Computed values

reaction Ni(Me-amd)* + H* → Ni* + HMe-amd* on Al-terminated NiAl(100), HMe-amd: N,N'-dimethylacetamidine, Me-amd: N,N'-dimethylacetamidinate / rev-vdW-DF2 / Ni-N distance in the transition state (breaking bond) 2.16 Å / N-H distance in the transition state (forming bond) 1.48 Å / magnitude of the transition state's imaginary frequency (rigid slab) 1150 cm-1 / net Bader charge on the adsorbate in the transition state -3.31 e / zero-point correction to the forward barrier -0.01 eV